| formula | case | method | remark | result |
|---|---|---|---|---|
| adsorbed SiH3CH3 on the silicon-terminated (110) surface of Mo3Si already bearing 7.4 CH3 per square nanometer | 1.35 nm² cell | rev-vdW-DF2 | the layer rearranges into a higher form than its reference, and a lower one may exist; the layer has a lower arrangement that the search missed | longest Si–H bond in the adsorbed species 1.77 angstrom |
| Si3H8/IrSi(011) (b < a < c setting, Si-terminated) with 7.6 Cl/nm² preadsorbed | 1.57 nm² cell | rev-vdW-DF2 | - | longest Si–H bond in the adsorbed species 1.50 angstrom; intramolecular Si–Si bond length of the adsorbed species 2.35 angstrom |
| Si3H8/PtSi(011) (b < a < c setting, Si-terminated) with 5.1 F/nm² preadsorbed | 1.58 nm² cell | rev-vdW-DF2 | it may split as it lands | longest Si–H bond in the adsorbed species 1.55 angstrom; intramolecular Si–Si bond length of the adsorbed species 2.35 angstrom |